We ran LAK on Li2VSe2 (P-4m2) (no spin) (remark: doubtful: it includes the strain energy of another functional's geometry) and found that its energy relative to the ferromagnetic start is 1572 meV per V atom.
We ran DFT (LDA) on HfVO4 (P21) (spins alternating (010) planes) (remark: doubtful: it includes the strain energy of another functional's geometry) and found that its energy relative to the ferromagnetic start is 62.63 meV per V atom.